Calculated properties

With r2SCAN, we obtain for the (11-20) face of Ru4 V3 Zn1 (space group R-3m, no. 166) (8.4 Å thick film) an average nearest-neighbour interatomic distance of 2.470 Å, a slab thickness d between the centres of the outermost atoms of 6.781 Å and a minimum nearest-neighbour distance of 2.392 Å.
With HSE06+D3, we obtain for a 2D form of Al1 Cl1 S1 (space group P3m1, no. 156) (number of layers: 3) an average nearest-neighbour interatomic distance of 2.143 Å, a thickness between the outermost atoms of 16.00 Å and an average spacing between adjacent layers of 6.478 Å.
Calculations on the (101) surface of Ag2In2Sn (space group P4/mbm) (9.1 Å film) with r2SCAN yield an average nearest-neighbour interatomic distance of 2.848 Å, a slab thickness d between the centres of the outermost atoms of 8.411 Å and a minimum nearest-neighbour distance of 2.732 Å.
Calculations on the (001) surface of rock-salt AgCl (space group Fm-3m) (8.2 Å film) with r2SCAN yield an average nearest-neighbour interatomic distance of 2.743 Å, a slab thickness d between the centres of the outermost atoms of 5.675 Å and a minimum nearest-neighbour distance of 2.714 Å.
With r2SCAN+D3(BJ), we obtain for a 2D form of Hf2 S4 Se2 V1 (space group C2/m, no. 12) (number of layers: 2) an average nearest-neighbour interatomic distance of 2.474 Å, a thickness between the outermost atoms of 9.079 Å and an average spacing between adjacent layers of 5.920 Å.
Calculations on the (10-11) face of AlB₂ (aluminum diboride) (space group P6/mmm, no. 191) (10.2 Å thick film) with r2SCAN yield an average nearest-neighbour interatomic distance of 1.894 Å, a slab thickness d between the centres of the outermost atoms of 8.437 Å and a minimum nearest-neighbour distance of 1.701 Å.
With r2SCAN, we obtain for the (100) face of Ba1 Si1 Te3 (space group P-1, no. 2) (16.9 Å thick film) an average nearest-neighbour interatomic distance of 2.701 Å, a slab thickness d between the centres of the outermost atoms of 14.88 Å and a minimum nearest-neighbour distance of 2.465 Å.
Calculations on a (10-11) thin film of FeSn (iron monostannide) (ca. 8 Å thick, outermost tin exchanged for indium) with PBEsol yield an average nearest-neighbour interatomic distance of 2.542 Å, a thickness between the outermost atoms of 8.740 Å and a shortest interatomic distance between a substituted site and the remainder of the film of 2.655 Å.
Calculations on the (010) surface of Hf3Pd2NiGaAl2 (space group Amm2) (6.1 Å film) with r2SCAN yield an average nearest-neighbour interatomic distance of 2.589 Å, a slab thickness d between the centres of the outermost atoms of 4.453 Å and a minimum nearest-neighbour distance of 2.469 Å.
Calculations on the (110) face of C2 Ge3 (space group Imm2, no. 44) (11.4 Å thick film) with r2SCAN yield an average nearest-neighbour interatomic distance of 2.021 Å, a slab thickness d between the centres of the outermost atoms of 11.53 Å and a minimum nearest-neighbour distance of 1.909 Å.
Calculations on the (100) surface of Cu2InAlSe4 (space group I-42m) (11.3 Å film) with PBEsol yield an average nearest-neighbour interatomic distance of 2.400 Å, a slab thickness d between the centres of the outermost atoms of 11.05 Å and a minimum nearest-neighbour distance of 2.296 Å.
With HSE06, we obtain for the (10-10) surface of FrMnBr3 (space group P63/mmc) (19.8 Å film) (remark: not the ground state) an average nearest-neighbour interatomic distance of 2.926 Å, a slab thickness d between the centres of the outermost atoms of 17.88 Å and a minimum nearest-neighbour distance of 2.668 Å.
Calculations on the (100) face of Al1 Rh2 Ta1 (space group I4/mmm, no. 139) (4.0 Å thick film) with r2SCAN yield an average nearest-neighbour interatomic distance of 2.616 Å, a slab thickness d between the centres of the outermost atoms of 2.225 Å and a minimum nearest-neighbour distance of 2.591 Å.
With r2SCAN, we obtain for the (001) face of Co2 Ni4 Pt3 (space group C2/m, no. 12) (11.1 Å thick film) an average nearest-neighbour interatomic distance of 2.501 Å, a slab thickness d between the centres of the outermost atoms of 9.399 Å and a minimum nearest-neighbour distance of 2.457 Å.
With HSE06, we obtain for the (110) face of ZnGeN₂ (zinc germanium nitride) (space group I-42d, no. 122) (8.0 Å thick film) an average nearest-neighbour interatomic distance of 1.854 Å, a slab thickness d between the centres of the outermost atoms of 6.870 Å and a minimum nearest-neighbour distance of 1.736 Å.
Calculations on the (11-20) face of Cd1 Mg1 Te5 Zn3 (space group R3m, no. 160) (8.8 Å thick film) with r2SCAN yield an average nearest-neighbour interatomic distance of 2.641 Å, a slab thickness d between the centres of the outermost atoms of 7.528 Å and a minimum nearest-neighbour distance of 2.585 Å.
With r2SCAN, we obtain for the (110) face of LaSb (lanthanum antimonide) (space group P4/mmm, no. 123) (8.8 Å thick film) an average nearest-neighbour interatomic distance of 3.378 Å, a slab thickness d between the centres of the outermost atoms of 6.109 Å and a minimum nearest-neighbour distance of 3.313 Å.
Calculations on a 2D form of BiSBr (bismuth sulfobromide) (space group P2₁/m, no. 11) (number of layers: 3) with HSE06+D3 yield an average nearest-neighbour interatomic distance of 2.754 Å, a thickness between the outermost atoms of 15.99 Å and an average spacing between adjacent layers of 6.276 Å.
With r2SCAN+D3(BJ), we obtain for a sheet of V2S (space group P4/nmm) (3 layers) an average nearest-neighbour interatomic distance of 2.404 Å, a thickness between the outermost atoms of 24.07 Å and an average spacing between adjacent layers of 8.862 Å.
Calculations on the (001) face of ZnTa₂O₆ (zinc tantalate) (space group P4₂/mnm, no. 136) (4.6 Å thick film) with HSE06 yield an average nearest-neighbour interatomic distance of 1.857 Å, a slab thickness d between the centres of the outermost atoms of 4.334 Å and a minimum nearest-neighbour distance of 1.788 Å.
Calculations on the (11-20) face of ordered ScTe₀.₅Se₀.₅ (space group P-6m2, no. 187) (5.8 Å thick film) with r2SCAN yield an average nearest-neighbour interatomic distance of 2.716 Å, a slab thickness d between the centres of the outermost atoms of 4.472 Å and a minimum nearest-neighbour distance of 2.640 Å.
With r2SCAN, we obtain for the (11-20) face of Co1 Ir1 Ni2 Sc4 (space group R-3m, no. 166) (4.4 Å thick film) an average nearest-neighbour interatomic distance of 2.495 Å, a slab thickness d between the centres of the outermost atoms of 2.386 Å and a minimum nearest-neighbour distance of 2.454 Å.
With HSE06, we obtain for the (10-11) face of F6 Mn2 Sr1 (space group P-31m, no. 162) (3.5 Å thick film) an average nearest-neighbour interatomic distance of 2.063 Å, a slab thickness d between the centres of the outermost atoms of 2.469 Å and a minimum nearest-neighbour distance of 2.026 Å.
With r2SCAN, we obtain for the (100) face of Ga1 Mg1 Sc1 (space group Pnma, no. 62) (13.0 Å thick film) an average nearest-neighbour interatomic distance of 2.747 Å, a slab thickness d between the centres of the outermost atoms of 12.70 Å and a minimum nearest-neighbour distance of 2.683 Å.